DFT results

K3NpO4 (space group P2/c, No. 13)
functional: r2SCAN
rms displacement at 298 K (K, a): 0.141 Å
rms displacement at 298 K (K, b): 0.152 Å
rms displacement at 298 K (K, c): 0.154 Å
rms displacement at 298 K (Np, a): 0.085 Å
rms displacement at 298 K (Np, b): 0.080 Å
rms displacement at 298 K (Np, c): 0.072 Å

Ba2TiO4 (space group P21/c)
functional: r2SCAN
rms displacement at 298 K (Ba, a): 0.104 Å
rms displacement at 298 K (Ba, b): 0.086 Å
rms displacement at 298 K (Ba, c): 0.100 Å
rms displacement at 298 K (Ti, a): 0.080 Å
rms displacement at 298 K (Ti, b): 0.075 Å
rms displacement at 298 K (Ti, c): 0.081 Å

Se3Sr4Te (space group P2/c, No. 13)
functional: r2SCAN+rVV10
rms displacement at 298 K (Sr, a): 0.101 Å
rms displacement at 298 K (Sr, b): 0.101 Å
rms displacement at 298 K (Sr, c): 0.101 Å
rms displacement at 298 K (Te, a): 0.097 Å
rms displacement at 298 K (Te, b): 0.096 Å
rms displacement at 298 K (Te, c): 0.097 Å

Ba2Ca2BiPO (space group I4mm)
functional: r2SCAN+rVV10
rms displacement at 298 K (Ba, c): 0.119 Å
rms displacement at 298 K (Ba, perpendicular to c): 0.107 Å
rms displacement at 298 K (Ca, c): 0.105 Å
rms displacement at 298 K (Ca, perpendicular to c): 0.093 Å
rms displacement at 298 K (Bi, c): 0.093 Å
rms displacement at 298 K (Bi, perpendicular to c): 0.091 Å